Simulation summary

HSE predicts that AsGeO6Tl (P-31c) (wavelength: 589) has a refractive index n at 589 nm from the HSE06 band structure of 2.07 and a birefringence Δn (λ = 589 nm, HSE06 bands) of 0.020.

HSE gives SeZn (P-3m1) (wavelength: 589) a refractive index n at 589 nm from the HSE06 band structure of 2.15 and a birefringence Δn (λ = 589 nm, HSE06 bands) of 0.106.